First-principles data

the (010) Ag₂Cr₂SbS₆ surface (C2/m) (16.1 Å thin film) was studied in r²SCAN, where its CBM depth below vacuum equals 4.65 eV. Within HSE06, a (11-20) film of HgGeS (about 9 Å thick, with Sn for the outermost Ge) is found to have a CBM depth below vacuum of 3.87 eV.